Q: What does bond-order (force field) give for tetragonal ordered CdTe$_{0.5}$Se$_{0.5}$ [P$\bar{4}$m2, #115]?
A: The energy of mixing ΔE$_{mix}$ (reference states: CdTe and CdSe, both in space group F$\bar{4}$3m) is 8.488 meV per atom.